Simulation summary

formula	symmetry	case	functional	remark	calculated electronic band gap [eV]	measured
HfInSe₂	R3m	-	DFT (PBEsol)	-	0.00	-
Ga₄NP₂As	Cm	-	HSE12	-	0.71	-
Ti₂FeRuAl₄	P4̄m2	-	r2SCAN meta-GGA	-	0.44	-
VWAsP(010) surface	Pmn2₁	11.4 Å thin film	HSE06 hybrid DFT	-	0.00	-
CsCdInP₂(100) surface	C2/m	6.8 Å thin film	r2SCAN meta-GGA	-	1.21	-
PtS₂(001) surface	Fd3̄m	7.5 Å thin film	HISS+SOC	-	1.04	bulk PtS2 (P-3m1): band gap 0.95 eV (layer-type structure)
NiS₂	P2₁/c	-	PBEsol+DMFT	-	0.00	NiS2 (vaesite, Pa-3): band gap 0.3 eV (300 K, approximate value)
FeF₂(110) surface	C2/m	3.7 Å thin film	HISS	not the ground state	2.21	-